DFT results

compound	space group	case	functional	remark	result
SrGa2S4	Cccm	Sb substituting for S (site 1 of 2), 1 in 32	TASK	-	net spin moment of the cell 1 μB; largest spin moment on one atom 0.333 μB
SrPbSe₂	P4/mmm, #123	In_{Pb} defect, on 1 of 8 sublattice sites	TASK	doubtful	net spin moment of the cell 0.500 μB; largest spin moment on one atom 0.189 μB
CaTiF₆	R-3, #148	Ta_{Ti} defect, on 1 of 4 sublattice sites	mBEEF	doubtful	net spin moment of the cell 0.167 μB; largest spin moment on one atom 0.340 μB
Cu₆TaNbSe₈	I-4m2, #119	Sb_{Se} defect (next to 3 Cu and 1 Ta), on 1 of 16 sublattice sites	PBEsol	doubtful	net spin moment of the cell 0.075 μB; largest spin moment on one atom 0.009 μB
Ba₃SiO₅	I4/mcm, #140	B_{Si} defect, on 1 of 8 sublattice sites	HLE16	-	net spin moment of the cell 0.998 μB; largest spin moment on one atom 0.140 μB
anatase TiO2	-	K substituting for Ti, 1 in 10	LDA	-	net spin moment of the cell 2.969 μB; largest spin moment on one atom 0.723 μB
BaCu3O4	Cmmm	Sb substituting for Cu (site 2 of 2), 1 in 12	r2SCAN	doubtful: the moment doesn't fit the electron count, so bands are partly filled on this k-mesh	net spin moment of the cell 3.653 μB; largest spin moment on one atom 0.569 μB
Ti2W3C2N3	P3m1	neutral W vacancy (site 2 of 3), 40-atom cell	HSE06	doubtful	net spin moment of the cell 2.665 μB
NaYSSe	R3m, #160	P_{Se} defect, on 1 of 7 sublattice sites	r2SCAN	-	net spin moment of the cell 1 μB
InGa₂N₂As	P3m1, #156	V_{N}⁰ defect (next to 4 Ga), 48-atom simulation cell	r2SCAN	doubtful	net spin moment of the cell 0.042 μB; largest spin moment on one atom 0.003 μB
MgGeP2	I-42d	V substituting for Mg, 1 in 8	mBJ	-	net spin moment of the cell 3 μB; largest spin moment on one atom 2.261 μB
CaSO4	P6422	Ta substituting for S, 1 in 6	r²SCAN+D3(BJ)	-	net spin moment of the cell 1 μB; largest spin moment on one atom 0.169 μB
Mg₂MnCl₆	-	Mg_{Cl}⁰ defect (next to 2 Mg and 1 Mn) in a sheet, 27-atom simulation cell	r²SCAN+rVV10	-	net spin moment of the cell 16 μB; largest spin moment on one atom 4.641 μB
TeO₂	C2/c, #15	vanadium at the Te position, on 1 of 8 sublattice sites	PBEsol	-	net spin moment of the cell 1 μB; largest spin moment on one atom 1.038 μB
Sr₂FeAs₂O₆	C2/m, #12	Oᵢ⁰ defect, 33-atom simulation cell	GAM	-	net spin moment of the cell 12 μB; largest spin moment on one atom 3.632 μB
ZrGe2O6	C2/c	Sc substituting for Zr, 1 in 4	r²SCAN+D3(BJ)	-	net spin moment of the cell 1 μB; largest spin moment on one atom 0.414 μB